First-principles data

When a S-site vacancy (V_{S}) in CaS4Sc2 in Pnma, #62 (4c site (0.47, 0.25, 0.28)) is calculated with HSE (remark: further charges may be stable), the (2+/+) CTL above the VBM is 2.17 eV and the (2+/+) CTL below the CBM is 0.10 eV.

We ran HSE on a complex of a Sc-for-Hf substitution and a Ta-for-Hf substitution (Sc_{Hf}–Ta_{Hf}) in HfO2 in Pca21, #29 (remark: some electrons of Sc_Hf–Ta_Hf(-4) may be the host's own; some electrons of Sc_Hf–Ta_Hf(-5) may be the host's own; Sc_Hf–Ta_Hf(-5) may not be converged) and found that its (4-/5-) CTL above the VBM is 5.71 eV and its (4-/5-) CTL below the CBM is 0.37 eV.

We ran r²SCAN with HSE06 band edges on an Er-for-Sr substitution (Er_{Sr}) in N2O6Sr in Pa-3, #205 (remark: further charges may be stable) and found that its unpaired electron count excluding 4f shells at charge +1 is 0.00, its unpaired electron count excluding 4f shells at charge 0 is 1 and its unpaired electron count excluding 4f shells at charge -1 is 0.00.

When a (100) slab of CoPdTi2 in P4/mmm, #123 (a half layer of CoPd termination above 2 Ti) is calculated with r²SCAN, the vertical relaxation of surface cobalt (negative towards the centre of the slab) is -0.32 angstrom and the vertical relaxation of surface palladium (negative towards the centre of the slab) is 0.06 angstrom.

We ran r²SCAN+rVV10 on a (102) slab of S2SeZr in P21/m, #11 (a half layer of S termination above a half layer of S, Zr, a half layer of S, Se, Se, a half layer of S and Zr) and found that its computed forbidden gap width at the crystal surface is 0.87 eV.

When a (10-1) slab of KC6HO4Cl2·2H2O in P21/c, #14 (H termination above O (out of CO), H (out of CHO2), KHO (out of KHOCl), Cl (out of KHOCl), H, CO, CHO2, CH2OCl, C, C2O, C2O, C, CH2OCl, CO2 (out of CHO2), C (out of CO) and KHOCl, from the bulk band edges) is calculated with HSE, the electron affinity is 4.1 eV.

We ran HSE on a (010) slab of Al2O4Pb in Ama2, #40 (2 Al termination above 3 O, from the bulk band edges) and found that its valence band maximum below the vacuum level is 7.7 eV.

When a (010) slab of Ba2Ge in Pnma, #62 (Ba2Ge termination above Ba2Ge) is calculated with r²SCAN, the vertical relaxation of surface germanium (negative towards the centre of the slab) is -0.30 angstrom.

We ran r²SCAN with HSE06 band edges on In on Mg's site in Mg2InPN4 in Pmn21 (in equilibrium with the phases into which the crystal would decompose) and found that its formation energy at the VBM for charge state +1 is -2.05 eV, its formation energy at the VBM for charge state 0 is 1.12 eV and its formation energy at the VBM for charge state -1 is 4.81 eV.

When a (010) slab of CuIrO4 in Cmmm, #65 (O termination above CuIrO2) is calculated with r²SCAN, the isotropic surface stress f (tensile positive) is 4.1 N/m.

Experiment gives GeMgO3 (phase not stated) a formation enthalpy of -1208.3 kJ/mol (298 K). We ran r²SCAN on GeMgO3 ilmenite and found that its E_f is -2.3 eV per atom.

We ran r²SCAN+rVV10 on Cd(H2PO3)2·H2O in P-1, #2 and found that its minimum hydrogen–oxygen bond distance d_min is 0.97 angstrom, its minimum hydrogen–phosphorus bond distance d_min is 1.39 angstrom, its minimum phosphorus–oxygen bond distance d_min is 1.51 angstrom and its minimum cadmium–oxygen bond distance d_min is 2.25 angstrom.